First-principles data

Q: What does rev-vdW-DF2//r2SCAN+rVV10 give for the reaction O-H* + Si2Cl6 → O-Si(SiCl3)Cl2* + HCl on amorphous SiO2 with 4.1 OH per nm² (1.45 nm² cell) (remark: r2SCAN+rVV10 missed its lab check on barriers; one patch of a glass that a learned potential made; the saddle may be that of another motion; the slab has a lower form)?
A: The barrier height measured from the adsorbed state is 0.81 eV and the ETS relative to the separated reactants is 0.12 eV.